| crystal | space group | case | experiment | method | theoretical bandgap [eV] |
|---|---|---|---|---|---|
| Sc3ZrAs2 | #115 | keeping the Sc3ZrSb2 lattice | - | HSEsol+SOC | 0.00 |
| CaSb2SnO6 | R3 | +2.25% shear strain between [1-100] and [0001] | - | r²SCANh | 4.24 |
| CdGa2S4 | P-42m | - | CdGa2S4 (I-4): band gap 3.44 eV (298 K, direct; nature of gap disputed, absorption) | HSE06 | 2.89 |
| Sr2IrPtIn4 | Amm2 | - | - | HSEsol | 0.00 |